compound, case, method, remark, coverage-induced change in adsorption energy from the clean surface (positive if weaker) [eV]
chd adsorbed on Mo(110) precovered with 1.7 PhEt per nm², "1.75 nm² cell, PhEt: ethylbenzene, chd: 1,3-cyclohexadiene", rev-vdW-DF2, this method missed its lab check on clean surfaces; the search may have missed a lower arrangement of the layer; the clean surface's cell may differ in width, 0.44